Computed values

(11-20)-oriented ordered Rb0.5K2.5As surface (P3m1, trigonal), 8.7 Å thick layer; HSE06; ionization energy 2.28 eV
(1 1 0)-oriented AlMnV4 surface (P4/mmm, tetragonal), 8.4 Å thick layer; HSE06; work function 4.76 eV
(0 0 1)-oriented pseudobrookite TiSc2O5 surface, 10.0 Å thick layer; r2SCAN; surface energy 1.05 J/m2
(1 0 0)-oriented AlTiZrSc surface (P4/nmm, tetragonal), 10.4 Å thick layer; r²SCAN+SOC; work function 3.57 eV
(11-20)-oriented SnPbMgSe3 surface (P3m1, trigonal), 4.1 Å thick layer; r2SCAN; ionization energy 5.26 eV
V3Mn2O8 (C2/m, monoclinic); r²SCAN+rVV10; density of states within about 0.4 eV of the Fermi level 0.297 states/eV per atom; spin polarisation near the Fermi level 98.19 %; largest spin moment on one atom 4.232 μB
PbCaNa2Cl6 (R3, rhombohedral), Br_Cl (site 2 of 2), site fraction 1/18; r²SCAN+rVV10; calculated widest gap near the Fermi level 4.680 eV; calculated gap between filled and empty levels 4.680 eV
Ti2Al (P-62m), (10-10) surface, 13.0 Å film; SG4 (remark: doubtful: it includes the strain energy of another functional's geometry); surface energy 1.97 J/m2
ordered HfTa0.75Nb0.25N (I4mm, tetragonal); r2SCAN; energy of formation -1.23 eV/atom
(1 0 0)-oriented Mn2HfP2 surface (I4/mmm, tetragonal), 3.8 Å thick layer; LDA; work function 4.77 eV
AlLa2SrO (P4/mmm, tetragonal); r²SCAN+SOC; density of states within about 0.4 eV of the Fermi level 0.485 states/eV per atom
(11-20)-oriented Pt2LaSrAs2 surface (P-3m1, trigonal), 4.3 Å thick layer; r2SCAN; density of states within about 0.2 eV of the Fermi level 0.324 states/eV per atom
Ge10Si5C (P1, triclinic), V_Si^0 (site 3 of 5), supercell size: 32 atoms, reference: pure elements; PBEsol (remark: doubtful: it relaxed to a cell whose proportions differ from the given one's by over 8%); defect formation energy 2.08 eV
Cd3Ga2GeO8 (Cm), neutral O vacancy (site 7 of 8), 28-atom cell, from the pure elements; PBEsol; defect formation energy 4.39 eV
PdPtTe3S (P3m1, trigonal), freestanding sheet, 2 layers thick; HISS+SOC (remark: doubtful: the average over energy may be far from the value at the Fermi level itself, and can even change the other way); density of states within about 0.2 eV of the Fermi level 0.327 states/eV per atom
AuPd2Ca3 (Cmmm, orthorhombic); HSE06; density of states within about 0.2 eV of the Fermi level 0.257 states/eV per atom